First-principles data

With r²SCAN, we obtain for Ga₄La₂Sr (Immm, no. 71) a density of states at the Fermi energy of 0.51 per eV per atom.
Calculations on MoNiP₂ (Pnma, no. 62) with r²SCAN yield a density of states at the Fermi energy of 0.37 per eV per atom.
Calculations on ZrMn3Ni12 (P4/mmm) with r²SCAN yield a density of states at the Fermi energy of 0.44 per eV per atom.
With r²SCAN, we obtain for CaNi₂Y (Amm2, no. 38) a density of states at the Fermi energy of 0.61 per eV per atom.
Calculations on AgAlCu (I4mm, no. 107) with r²SCAN yield a density of states at the Fermi energy of 0.20 per eV per atom.
With r²SCAN, we obtain for Mn₄MoTa (F-43m, no. 216) a density of states at the Fermi energy of 1.03 per eV per atom.
With r²SCAN, we obtain for ZrAu2 (I4/mmm) a density of states at the Fermi energy of 0.34 per eV per atom.
Calculations on As₄Ni₂Pt₂Ti₃ (Pm, no. 6) with r²SCAN yield a density of states at the Fermi energy of 0.26 per eV per atom.
With r²SCAN, we obtain for CaCo6Sb4 (P-6m2) a density of states at the Fermi energy of 0.37 per eV per atom.
Calculations on GeRhSc (Ima2, no. 46) with r²SCAN yield a density of states at the Fermi energy of 0.44 per eV per atom.
Calculations on Pd4CuInP (P4/mmm) with r²SCAN yield a density of states at the Fermi energy of 0.29 per eV per atom.
With r²SCAN, we obtain for Pt₃SrZn₂ (P6/mmm, no. 191) a density of states at the Fermi energy of 0.33 per eV per atom.